Computed values

We ran r²SCAN on cubic In2O3 (space group Ia-3) in which Sc replaces 1.56% of the In atoms (4.8×10²⁰ cm⁻³) (periodic supercell, dopant charge state q = 0, site next to 6 O, undoped r2SCAN cell parameters, site point group 2, SOC not included) (remark: not checked against measurements; another form is close in energy, and other methods may prefer it) and found that its calculated energy gap between the highest occupied and lowest unoccupied bands of the doped cell on the k-point mesh is 1.687 eV. When cubic In2O3 (space group Ia-3) in which Mn replaces 3.12% of the In atoms (9.5×10²⁰ cm⁻³) (periodic supercell, dopant charge state q = 0, site next to 6 O, undoped r2SCAN cell parameters, site point group 2, SOC not included) is calculated with r²SCAN (remark: not checked against measurements; another form is close in energy, and other methods may prefer it; other states lie between the host-like edges), the calculated energy gap between the highest occupied and lowest unoccupied bands of the doped cell on the k-point mesh is 0.615 eV. When bulk ZnTe (F-43m) in which Ga substitutes for 6.25% of the Zn (N_Ga = 1.1×10²¹ cm⁻³) (periodically repeated neutral impurity, at the pure host's r2SCAN+rVV10 lattice constants, SOC not included) is calculated with HSE06 on r2SCAN geometries (remark: not checked against measurements; its carriers are neither clearly free nor bound), the calculated energy gap between the highest occupied and lowest unoccupied bands of the doped cell on the k-point mesh is 0.193 eV. We ran HSE06 on r2SCAN geometries on 4H-SiC (P63mc) doped with titanium to 1.3×10²¹ cm⁻³ (2.78% of the carbon sites) (charge-neutral periodic doping, quasicubic site bonded to 4 silicon atoms, cell fixed to the undoped r2SCAN lattice, dopant site symmetry m, no spin-orbit interaction) (remark: not checked against measurements; other states lie between the host-like edges) and found that its calculated energy gap between the highest occupied and lowest unoccupied bands of the doped cell on the k-point mesh is 1.235 eV.